Simulation summary

HSE06+D3(BJ) gives Bi replacing Sb in Cu₂CaSb₂O₄Se₂ (space group C2/m, #12) (1 in 8) an electronic density of states near the Fermi level (within about 0.4 eV) of 0.246 states/eV per atom.

DFT-r2SCAN predicts that Er replacing Sn in SnTi₂ (space group P6₃/mmc, #194) (16.7% Er) (remark: doubtful: the cells may be in different spin or electronic states, so their differences needn't come from the stated change) has an electronic density of states near the Fermi level (within about 0.4 eV) of 0.854 states/eV per atom.